DFT results

- Y₃In₃TiSe₈ (R-3m, No. 166): r2SCAN+rVV10 nearest neighbours (Ti–Se) 2.63 Å, nearest neighbours (Y–Se) 2.83 Å, nearest neighbours (In–Se) 3.16 Å